DFT results

DD-r2SCAN run on monoclinic HfO2, Br substitutional on O (BrO), on the O site with 3 Hf neighbours at a mean 2.08 Å, net spin 0 μB at charge +5 and 1 μB at charge +4 (remark: it has rearranged away from the named sites; a lower electronic state was found; one charge is never the lowest (negative U); an unsure charge correction; such values missed their lab check) finished: classical (Franck-Condon) emission energy for radiative electron capture at charge +5 = 3.75 eV
HSE06 hybrid DFT run on quartz (SiO2) in P3221, B substitutional on Si (BSi), net spin 2 μB at charge +1 and 1 μB at charge 0, in a metastable form at charge 0 (remark: the same atoms are lower as another defect; such energies were too low in their lab check) finished: classical (Franck-Condon) emission energy for radiative electron capture at charge +1 = 6.14 eV, E_opt (vertical), hole photoionization to the valence band from charge +1 = 1.68 eV
DD-r2SCAN run on β-Si3N4, Mn substitutional on Si (MnSi), net spin 3 μB at charge 0 and 4 μB at charge -1 (remark: such values missed their lab check) finished: classical (Franck-Condon) emission energy for radiative electron capture at charge 0 = 4.28 eV, vertical photoionization energy for electron emission from charge state -1 = 5.98 eV, vertical luminescence energy for valence-band hole capture, initial defect charge -1 = 0.97 eV, E_opt (vertical), hole photoionization to the valence band from charge 0 = 2.67 eV
HISS run on diamond cubic Si in Fd-3m, interstitial Be, net spin 0 μB at charge +2 and 1 μB at charge +1 (remark: such values missed their lab check) finished: classical (Franck-Condon) emission energy for radiative electron capture at charge +2 = 0.78 eV, vertical photoionization energy for electron emission from charge state +1 = 0.94 eV, vertical luminescence energy for valence-band hole capture, initial defect charge +1 = 0.47 eV, E_opt (vertical), hole photoionization to the valence band from charge +2 = 0.63 eV
r2SCAN meta-GGA run on wurtzite GaN in P63mc, Sc substitutional on Ga paired with a missing N atom (ScGa–VN), net spin 0 μB at charge +3 and 1 μB at charge +2, in a metastable form at charge +2 (remark: the pair isn't bound at some charges; one charge would lose its carrier to a band; such energies were too low in their lab check) finished: classical (Franck-Condon) emission energy for radiative electron capture at charge +3 = 1.51 eV, E_opt (vertical), hole photoionization to the valence band from charge +3 = 0.86 eV